1. a-InGaZnO4 (low density, 5.53 g/cc), O atom (bonded to 1 In, 1 Ga and 1 Zn; 3.12 Å from the defect) at interstitial H (charge -1; as a hydroxyl; nearest metals Ga at 2.4 Å, In at 2.6 Å, In at 2.7 Å, Ga at 2.7 Å and Ga at 2.9 Å): LAK on r²SCAN geometries (remark: such values missed their lab check; a learned potential made the glass; metals trap two of the electrons, and in HSE06 such forms are almost never as stable as charge +1) ¹⁷O quadrupole coupling constant (C_Q) -4.49 MHz